DFT results

Cr3Si (space group Pm-3n), randomly placed Si vacancies, 6.2 per 100 lattice sites, or 25% of the Si sites
functional: PBEsol
typical nearest-neighbor distance d(Si–Si): 3.78 angstrom
typical separation of Si from its nearest Cr neighbour: 2.46 angstrom
typical nearest-neighbor distance d(Cr–Cr): 2.18 angstrom

Ru (space group P6$_{3}$/mmc), Si randomly substituted for Ru, N$_{defects}$/N$_{sites}$ = 12.0/100
functional: PBEsol
typical nearest-neighbor distance d(Si–Si): 2.79 angstrom
typical separation of Si from its nearest Ru neighbour: 2.54 angstrom
typical nearest-neighbor distance d(Ru–Ru): 2.60 angstrom